First-principles data

Calculations on Re on Ga's site in wurtzite GaN [P63mc] (charge +1, spin 1/2, about Cs symmetry, nucleus: Ga with 4 N at 1.93 to 1.98 Å, 3.25 Å from the atom with the most spin, mean of 2 alike) with DD-PBE0 on HSE06 geometries yield a quadrupole coupling eQVzz/h of ⁶⁹Ga of 15.4 MHz and a net spin on the atom (in its Voronoi cell) of 0.001 electrons. With DFT (r2SCAN), we obtain for KTaO$_3$(100) [Pm$\bar{3}$m] (cubic perovskite structure, 16.0 Å slab, relaxed in the 1×1 cell, cut between atomic planes 2.00 Å apart, with K and O outermost on one side and Ta and O on the other, on the side cut with K and O outermost, for the O atom 2.18 Å below the outermost atom) (remark: may depend on the slab's thickness) an outward displacement from the bulk site of -0.02 Å, a lateral displacement from the bulk site of 0.00 Å, a Bader charge of -1.27 e and a shortest O-Ta distance of 2.003 Å. With rev-vdW-DF2//r2SCAN+rVV10, we obtain for the reaction Hf(OCH3)4* → Hf vacancy + Hf(OCH3)4(g) at a top Hf atom (originally bonded to 6 F; already out on the surface, 6.3 Å from its lattice site) on F-terminated m-HfO$_2$($\bar{1}$11) (18.3 F nm⁻²) (with surface reconstruction, 1.31 nm² surface cell) (remark: not checked against measurements; includes a rearrangement of the surface; the surface has many rebuilt forms, and lower ones may exist; the surface is metastable, as it has a lower form) a desorption energy of the etch product of 2.94 eV. Calculations on [Co(C$_2$O$_4$)(H$_2$O)$_4$]^+ + C$_2$O$_4$^2- = [Co(C$_2$O$_4$)$_2$(H$_2$O)$_2$]^- + 2 H$_2$O (aqueous) (ligand, in any protonation state: oxalate) with ωB97M-V/SMD//B3LYP-D4 with no outer waters (remark: this method missed its lab check; the method's mean absolute error on like measurements is 9.3 log units) yield a log10 of the binding constant at 25 °C of 23.1 and a standard Gibbs energy of reaction at 25 °C of -131.6 kJ/mol. With ωB97M-V//ωB97X-D3(BJ), we obtain for the homogeneous gas reaction Ga(C$_2$H$_5$)$_3$ + F → Ga(CH$_3$CH)(C$_2$H$_5$)$_2$ + HF (abstraction by F) (remark: this method missed its lab check on activation energies; the saddle lies below the separated products) an activation enthalpy at 298 K (from separated reactants, doublet path) of -182.9 kJ/mol. With r2SCAN on r2SCAN+rVV10 geometries, we obtain for a C atom (bonded to 3 H and C; C-C 1.52 Å) of intact adsorbed AlEt3 on bare W(110) (coverage 0.88 per nm²) (remark: at best metastable, as a reacted form is lower) a Bader charge of C (ground state) of -0.01 e, a Bader charge of C (with the core hole, counting its charge) of -1.11 e and an adsorbate's gain of Bader electrons with the core hole (which overstates the charge transfer) of 0.51. Calculations on the recoil ejection of O from the surface of fluorinated m-ZrO$_2$(001), 7.5 F nm⁻² in bridging sites (12.27 eV primary knock-on atom O, 1.75 Å deeper than the outermost atom, 3 O–Zr bonds to the slab, directed along the normal toward vacuum, 1.07 nm² cell, 0 K, one simulation) with r2SCAN molecular dynamics yield a rise of the O (at 43.21 fs) of 3.55 Å, a rise of the O (at 55.35 fs) of 4.07 Å, a rise of the O (at 67.43 fs) of 4.50 Å and a rise of the O (at 84.11 fs) of 5.00 Å. With r2SCAN+rVV10 on r2SCAN geometries, we obtain for an extra Ir atom in porous organosilicate glass (SiCOH) with two methyl groups to three Si (mean over cells' lowest sites) (remark: not checked against measurements; the glass is a bond-switching model) a transition level above valence band (+1/0) of 2.89 eV and a transition level above valence band (0/-1) of 4.09 eV. With hybrid DFT (HSE06), we obtain for Ga$_\text{Si}$–Cl$_\text{C}$ in 4H-SiC (energetically preferred configuration in each charge state) (remark: not checked against measurements) a relaxation volume (charge +1, Fermi level at the valence band top) of 14.7 Å³, a relaxation volume (charge +1, Fermi level at the conduction band bottom) of 15.0 Å³, a slope of the formation energy with tensile biaxial strain in the (001) plane (charge +1, Fermi level at the valence band top) of -467 meV/%, a slope of the formation energy with tensile strain under uniaxial stress along [100] (charge +1, Fermi level at the valence band top, minimum over orientations) of -193 meV/% and a slope of the formation energy with tensile strain under uniaxial stress along [100] (charge +1, Fermi level at the valence band top, maximum over orientations) of -169 meV/%. Calculations on C on O's site next to a vacancy of O in monoclinic HfO2 [P21/c] (on the O site with 4 Hf neighbours at a mean 2.20 Å and the O site with 3 Hf neighbours at a mean 2.08 Å, net spin 0 μB at charge +2 and 1 μB at charge +1, in a metastable form at charge +2) with DD-r2SCAN + one-dimensional multiphonon theory with HSE06 coupling (remark: one charge is never the lowest (negative U); a lower electronic state was found; the carrier changes its orbital on the way; one vibration describes it poorly; the host also self-traps holes; such values missed their lab check badly, and real capture can be far faster) yield a direct multiphonon capture cross-section at 300 K (hole capture at charge +1) of 7.3e-21 cm². With DFT (r2SCAN), we obtain for C$_\text{N}$–B$_\text{Si}$ in beta-Si$_3$N$_4$ (N site type: 3 × Si at mean 1.73 Å, spin polarization 0 μB at q = 0 and 1 μB at q = -1) (remark: such barriers missed their lab check, and real ones can be far lower) a classical capture barrier from the configuration-coordinate curves (hole capture at charge -1) of 0.10 eV. With transition-state theory on HSE06-D3(BJ)//r2SCAN+rVV10, we obtain for the reaction O-InEt2* + H2O → O-InEt(OH)* + C2H6 (co-reactant's ligand exchange; following O-H* + InEt3 → O-InEt2* + C2H6; the grafted In is bonded to one O and one OH of the surface) on α-cristobalite SiO2(101) with 4.9 single silanols per nm² (1.63 nm² cell) (remark: r2SCAN+rVV10 missed its lab check on barriers) a log10 of the rate constant of crossing the barrier in s⁻¹ (from the adsorbed state, 300 °C) of 2.9 and a log10 of the rate constant of crossing the barrier in s⁻¹ (from the adsorbed state, 400 °C) of 4.2. Calculations on Sc/GaSe monolayer with one upper-face Se monovacancy (one Sc atom, no substrate) (landing site when arriving from above) with r2SCAN+rVV10 (remark: this method missed its lab check) yield a height above the sheet's mid-plane of 2.94 Å. With DFT (r2SCAN), we obtain for an O atom (bonded to 1 Ga and 3 Zn; 3.35 Å from the defect) at interstitial H (charge -1; as a hydroxyl; nearest metals Zn at 2.4 Å, Zn at 2.4 Å, Zn at 2.4 Å, Zn at 2.7 Å and Ga at 2.9 Å) in amorphous Ga-Zn oxide (Ga:Zn = 1:2) (remark: such values missed their lab check; a learned potential made the glass; it may ionize in a larger cell; metals trap two of the electrons, and in HSE06 such forms are almost never as stable as charge +1; includes a lasting rearrangement of the glass) a quadrupole coupling C_Q of ¹⁷O of -2.45 MHz and a field-gradient asymmetry η of 0.56. Calculations on an ordered monolayer of the sulfonic acid C6H6O3S (R-SO3H → RSO3* + ½ H2, R = phenyl) on bare NiAl(110) with rev-vdW-DF2 (remark: this kind of calculation missed its lab check) yield a packing density with the lowest energy per molecule (out of 3.46 and 4.33) of 3.46 molecules/nm². With hybrid DFT (HSE06), we obtain for an O atom (bonded to 2 Si at 1.62 Å with an angle of 124°; 3.3 Å from the defect's centre; 2.2 Å into the amorphous SiO2 from the interface) at a Ge dangling bond (backed by two Si and one Ge) with added F (charge 0; 0.6 Å into the Si0.25Ge0.75 from the interface) in a stack of SiO$_2$ on strain-relaxed Si$_{0.25}$Ge$_{0.75}$(001) (remark: one small model of the interface; the alloy is an ordered stand-in) an intrinsic-atomic-orbital (IAO) charge of O (ground state) of -0.91 e. Calculations on the surface reaction MoI$_4$* + SiI$_3$* → MoI$_3$* + SiI$_4$* on the Si-terminated (10$\bar{1}$1) surface of hexagonal MoSi$_2$ with optB88-vdW//rev-vdW-DF2 (remark: the same calculation in rev-vdW-DF2 missed its lab check; the surface itself rearranges; an adsorbate has partly split) yield an activation barrier from the separately adsorbed reactants of 1.58 eV. With DFT (LDA), we obtain for polar orthorhombic (Pca21) ZrO2 with Y on 3.12% of the cation sites and Cl on 1.56% of the anion sites (stress-free, one quasi-random Zr31YO63Cl cell, lowest unconstrained path found for polarization reversal in 32 formula units) (remark: not checked against measurements) a switching barrier of 32.4 meV per formula unit. Calculations on an O atom (bonded to 1 In and 2 Zn; 2.52 Å from the defect) at an O vacancy with one H 2.0 Å away (charge -1; as H on metal; the missing O was bonded to 1 In and 3 Zn; the metals nearest to the vacant site are In at 1.6 Å, Zn at 1.9 Å, Zn at 2.1 Å, Zn at 2.6 Å and Zn at 3.3 Å) in amorphous In-Zn oxide (In:Zn = 1:1) with LAK on r2SCAN geometries (remark: such values missed their lab check; a learned potential made the glass; it may ionize in a larger cell; metals trap two of the electrons, and in HSE06 such forms are almost never as stable as charge +1) yield a quadrupole coupling C_Q of ¹⁷O of 4.23 MHz. With harmonic transition-state theory on RPBE//rev-vdW-DF2, we obtain for the reaction Al(N(CH3)2)2(hfac)* → Al(N(CH3)2)2* + hfac* on Al/Cu-terminated η2-CuAl(001) (axes b < c < a) (hfac: hexafluoroacetylacetonate) (remark: the barrier may be too low, as DFT didn't follow the whole path) a log10 of the forward rate constant in s⁻¹ (200 °C) of 4.8, a log10 of the forward rate constant in s⁻¹ (300 °C) of 6.2, a log10 of the forward rate constant in s⁻¹ (400 °C) of 7.2, a log10 of the backward rate constant in s⁻¹ (300 °C, per site at unit coverages) of 5.8 and a log10 of the reaction probability per collision from the gas (300 °C) of -5.5. Calculations on Zn on In's site next to Zr on In's site in bixbyite In2O3 [Ia-3] (charge +1, spin 1/2, on the In site with 6 O at a mean 2.19 Å and the In site with 6 O at a mean 2.19 Å, about C1 symmetry, nucleus: In with 6 O at 2.15 to 2.19 Å, 2.17 Å from the atom with the most spin) with PBEsol on HSE06 geometries yield a quadrupole coupling eQVzz/h of ¹¹⁵In of -96.5 MHz and a net spin on the atom (in its Voronoi cell) of -0.007 electrons. Calculations on the S-for-N substitution at a threefold N bonded to three Ga, close to the interface between SiO$_2$ and the polar faces of GaN (N-face GaN(000$\bar{1}$)/SiO$_2$, interface no. 2, 1.1 Å on the GaN side) with DFT (r2SCAN) (remark: one site in one model; not checked against measurements) yield a passivation reaction energy (negative if exothermic) exchanging atoms with orthorhombic S8 and N2 molecules (Fermi level at mid-gap of GaN) of -0.77 eV. With DFT (r2SCAN), we obtain for an O atom (bonded to 3 In and 1 Zn; 3.60 Å from the defect) at an O vacancy (charge +2; the missing O was bonded to 2 In and 2 Ga; nearest metals Ga at 2.2 Å, In at 2.4 Å, In at 2.5 Å, Ga at 3.0 Å and Ga at 3.3 Å) in amorphous 2:3:1 indium-gallium-zinc oxide (remark: not checked against measurements; a learned potential made the glass; without the cell's charged background, about 0.2 eV higher per unit of positive charge; with the core hole its sign may differ) an initial-state O 1s binding-energy shift (relative to its element's mean in the defect-free film) of 0.16 eV and an initial-state O 1s binding-energy shift (relative to the same atom without the defect) of 0.32 eV. With binary-encounter-Bethe (BEB) theory on G0W0 levels//ωB97X-D3(BJ), we obtain for gaseous TaF5(PH3) (name: pentafluoro(phosphine)tantalum) (remark: not checked against measurements) a peak total electron-impact ionization cross section of 13.8 Å² and an electron energy at the peak of the ionization cross section of 102 eV. Calculations on the Ni$_\text{i}$ defect in YAG (Y$_3$Al$_5$O$_{12}$) with r2SCAN with HSE06 band edges (remark: a lower state may be missing; a further charge may be stable; the carriers may be the host's own; a charge may not be stable) yield a highest stable charge of 4 e. With DD-r2SCAN, we obtain for the N$_\text{O}$ defect in cassiterite (SnO$_2$) (spin-polarized, total moment 0 μB at charge state +5 and 1 μB at charge state +4) (remark: it has rearranged away from the named sites; the same atoms are lower as another defect; an unsure charge correction; such values missed their lab check) an emission width at 0 K (electron capture at charge +5) of 0.58 eV. With HSE06 on r2SCAN+rVV10 geometries, we obtain for non-polar orthorhombic (Pbcn) Hf0.5Zr0.5O2 with Se on 1.56% of the anion sites (stress-free, one quasi-random Hf16Zr16O63Se cell) (remark: not checked against measurements) a highest filled level relative to the polar Pca21 phase's (aligned at the anions) of -0.16 eV and a lowest empty level relative to the polar Pca21 phase's (aligned at the anions) of 0.24 eV. Calculations on the reaction Ru(Me-amd)2(CO)2* → Ru(CH3NC(CH3)NCH2)(Me-amd)(CO)2* + H* on Ru(10-15) precovered with 10.6 B per nm² (1.69 nm² cell, Me-amd: N,N'-dimethylacetamidinate) with harmonic transition-state theory on optB88-vdW//rev-vdW-DF2 (remark: the same calculation in rev-vdW-DF2 missed its lab check on clean surfaces' barriers; the surface itself rearranges; a bond is so stretched that an adsorbate may be little more than its pieces; the barrier may be far too high, as the path may not begin at the reactant's lowest pose; the search may have missed a lower arrangement of the layer; may be too fast, as any rise to the separated fragments isn't counted) yield a log10 of the forward rate constant in s⁻¹ (200 °C) of 4.9, a log10 of the forward rate constant in s⁻¹ (300 °C) of 6.2 and a log10 of the forward rate constant in s⁻¹ (400 °C) of 7.0. With rev-vdW-DF2//r2SCAN+rVV10, we obtain for the reaction Zr(OCH3)3* + F* + Si(CH3)3(OCH3)(g) → Zr(OCH3)4* + SiF(CH3)3(g) at the added Zr atom (originally bonded to 6 F) on β-ZrF$_4$(100) plus one ZrF$_4$ formula unit (in-plane supercell area: 1.54 nm2) (remark: not checked against measurements) a reaction energy of the ligand's uptake of -0.23 eV. With PBEsol ΔSCF on r2SCAN+rVV10 geometries, we obtain for a surface O atom (bonded to H and 2 La, and to Hf of the adsorbate; 0.1 Å below the adsorbate-free surface's top heavy atom) beside the adsorbed product of the step O-Hf(C5H5)(NMe2)2* + H2O → O-Hf(C5H5)(NMe2)(OH)* + HNMe2 (earlier: HfCp(NMe2)3 binds at O-H and loses NMe2 as HNMe2) on hydroxylated (0001) slab of hexagonal La$_2$O$_3$ (OH coverage: 10.0 nm⁻²) (adsorption density 0.83 nm⁻²) (remark: its lab check passed, but had no case like this; one of several forms of this termination; the surface is metastable, as it has a lower form; the product may have lower forms; a little less sure, as it converged slowly) a core-level O 1s binding energy (from the vacuum level of the adsorbate-free surface, calibrated to one measured line) of 534.83 eV. Calculations on the Fe$_\text{i}$ defect in AlN (charge state +2) with HSE06 (partly with r2SCAN force constants) + T-matrix (remark: not checked against measurements; the defect's scattering is probably a little low; a charged defect's resonance can depend on the cell's size) yield a lowest resonant phonon-scattering frequency (sharp or broad, from the scattering phase shifts) of 7.0 THz. Calculations on the reaction HCl* → Cl* + H* on Ru/Si-terminated CsCl-type RuSi(110) precovered with 3.1 Cl per nm² (periodic surface cell of 0.97 square nanometres) with optB88-vdW//rev-vdW-DF2 (remark: the same calculation in rev-vdW-DF2 missed its lab check on clean surfaces' barriers; an adsorbed state may be short-lived) yield an activation barrier from the adsorbed reactant of 0.10 eV.